DFT results

Cu1 Pd1 Ti2 (Pmm2) by PBEsol => formation energy -0.3 eV per atom
VSeTe, sheet by r2SCAN (remark: doubtful: it includes the strain energy of another functional's geometry) => formation energy -0.6 eV per atom
Al1 La1 O3 (Imma) by PBEsol => formation energy -3.4 eV per atom [measured: Al1 La1 O3 (perovskite, R-3c): formation enthalpy -1801.6 kJ/mol, or -3.7345 eV/atom (298 K)]
B5 In2 P2 Sb5 (Cm) by PET-OMat-S (machine-learned potential) => formation energy 0.4 eV per atom
m-ZrO2 by PBEsol (remark: doubtful) => formation energy -3.6 eV per atom [measured: formation enthalpy -258.2 kcal/mol (baddeleyite)]
C1 Hf1 Si1 W1 (R3m) by PW91 (remark: doubtful: it includes the strain energy of another functional's geometry) => formation energy -0.3 eV per atom
Ga1 In1 Se1 Te1 (P-6m2) by PBE+D3(BJ) => formation energy -0.4 eV per atom
Cd1 Pd1 Y1 (P-62m) by r2SCAN (remark: doubtful: it includes the strain energy of another functional's geometry) => formation energy -0.7 eV per atom
Ge1 O6 Zr2 (C222) by PBE (remark: doubtful) => formation energy -2.7 eV per atom
C1 Ge3 Si3 Sn1 (Cm) by PBEsol => formation energy 0.2 eV per atom
Ge2VSbSe5 (P3m1) by r2SCAN+rVV10 (remark: doubtful: it includes the strain energy of another functional's geometry) => formation energy -0.4 eV per atom
TiPI (P3m1) by vdW-DF2 => formation energy -0.9 eV per atom
CaCH2Se3Cl (C2/m) by BLYP (remark: doubtful: it includes the strain energy of another functional's geometry) => formation energy -0.5 eV per atom
Rh3 Ru1 (P63/mmc) by PBEsol (remark: doubtful: it includes the strain energy of another functional's geometry) => formation energy 0.1 eV per atom
C1 In1 Nb1 Sc1 (P63mc) by WC (remark: doubtful: it includes the strain energy of another functional's geometry) => formation energy -0.6 eV per atom
Bi2 Ge1 Te4, freestanding sheet by optB88-vdW => formation energy -0.1 eV per atom
hexagonal YPdAl (P-62m) by r2SCAN+rVV10 (remark: doubtful: it includes the strain energy of another functional's geometry) => formation energy -0.9 eV per atom
Cl8 Li6 Mg1 (Fm-3m) by PBE+D3 (remark: doubtful: it includes the strain energy of another functional's geometry) => formation energy -2.0 eV per atom
Nb1 O8 V3 (Pmmm) by PBE (remark: doubtful: it includes the strain energy of another functional's geometry) => formation energy -2.5 eV per atom
N3 Nb1 Ta2 (P-3m1) by PBEsol => formation energy -1.2 eV per atom
Co1 Cu3 Fe2 O6 (C2/m) by PBE+U => formation energy -1.1 eV per atom
Co1 Ge1 Ti1 (P-62m) by PBEsol => formation energy -0.7 eV per atom
Pb2SnTiO6 (R3m) by r2SCAN (remark: doubtful: it includes the strain energy of another functional's geometry) => formation energy -2.1 eV per atom
Co2 Sn2 Zr1 (I4/mmm) by MACE-MPA-0 (machine-learned potential) => formation energy 0.0 eV per atom